Calculated properties

The (11-1) surface of PS2 (P21) was studied in r²SCAN+rVV10, where its specific surface energy equals 0.2 J m-2.
Zn₂HgTe₃ (Cc) was studied in strained cells' levels (r²SCAN, without spin-orbit coupling), where its deformation potential constant for holes equals 2.5 eV.
CuLaBaSe₃ (Pnma) was studied in r²SCAN+rVV10, where its atomic volume equals 28 Å^3/atom.
In₁₇Tl₂ (R-3m) was studied in Meep, on r²SCAN, where its ER of the wire-grid polarizer (WGP) at 248 nm equals 12.2 dB and its optical transmission through the wire-grid polarizer (WGP) at 248 nm equals 45 %.
ScLi₅O₄ (P2/m) was studied in Boltzmann equation in r²SCAN, where its mean relative phonon linewidth at room temperature (BTE, r2SCAN) equals 11.94 %.
Within r2SCAN meta-GGA, the (100) face of HgSO₄ (Pmn2₁) is found to have a specific surface energy of 0.3 J m-2.
Within r2SCAN meta-GGA, Pd3Te4 (C2/m) is found to have a shear modulus of 24 GPa and a Young's modulus (Y) of 66 GPa.
Within r2SCAN meta-GGA, the (110) face of D022-Ga₃Ti is found to have a specific surface energy of 1.4 J m-2.